DFT results

According to r²SCAN+rVV10, an Al atom (bonded to 3 O of the surface) of the adsorbed product of the step O-H* + (O)2AlMe* → (O)3Al* + CH4 (earlier: AlMe3 monomer binds at O-H and loses Me as CH4, then the grafted group loses Me as CH4 to another O-H) on amorphous SiO2 with 4.1 OH per nm² (coverage 0.69 per nm²) (remark: one small patch, and a learned potential made the glass; the surface is metastable, as it has a lower form; the product may have lower forms) has a shortest bond length Al-O (to the surface) of 1.68 Å, a longest bond length Al-O (to the surface) of 1.73 Å and a height above the adsorbate-free surface's top heavy atom of -0.4 Å.
At the r²SCAN+rVV10 level, a surface Al atom (bonded to 3 O, and to Cl of the adsorbate; 0.4 Å above the adsorbate-free surface's top heavy atom; one of 3 alike) beside intact adsorbed GaCl3 on clean α-Al2O3(0001) (adsorbed at an areal density of 0.73/nm²) shows a shortest bond length Al-O of 1.70 Å, a longest bond length Al-O of 1.80 Å and a bond length Al-Cl (to the adsorbate) of 2.27 Å.